Calculated properties

With PET-OMat-S (machine-learned potential), we obtain for Cs₂HgS₂ (I4/mmm, tetragonal) a lowest optical phonon at the zone centre (negative if imaginary) of 20.29 cm⁻¹.
Calculations on AuGaSe2 (I-42d) with PBEsol yield a lowest optical phonon at the zone centre (negative if imaginary) of -30.73 cm⁻¹.
With HSE06, we obtain for Co₂Sn₂Si (P3̄m1, trigonal) a lowest optical phonon at the zone centre (negative if imaginary) of 99.87 cm⁻¹.
Calculations on CdNi₂AuN (P4/mmm, tetragonal) with HSE06 yield a lowest optical phonon at the zone centre (negative if imaginary) of -133.6 cm⁻¹.
Calculations on ScLuO₃ (P6̄m2, hexagonal) with r2SCAN+D3(BJ) yield a lowest optical phonon at the zone centre (negative if imaginary) of 148.1 cm⁻¹, a mean electronic relative permittivity of 3.576, a long-wavelength refractive index (mean over directions) of 1.891 and a birefringence (extraordinary less ordinary index) of 0.286.
With PET-MAD-S 1.6 (machine-learned potential), we obtain for MgRhGa (P-62m) a lowest optical phonon at the zone centre (negative if imaginary) of 72.39 cm⁻¹.
With PET-OMat-S (machine-learned potential), we obtain for WRh (Pmma, orthorhombic) (biaxially strained by +2.4% in the (010) plane) a lowest optical phonon at the zone centre (negative if imaginary) of 88.62 cm⁻¹.
With PBEsol, we obtain for MgCd2S2Se (I-4m2) (+2.4% biaxial strain in the (001) plane) a lowest optical phonon at the zone centre (negative if imaginary) of 45.57 cm⁻¹, a mean lattice thermal conductivity at 300 K of 6.911 W/(m K), a lattice thermal conductivity across the c axis at 300 K of 7.776 W/(m K) and a mean lattice thermal conductivity at 300 K with a single isotope of each element of 7.075 W/(m K).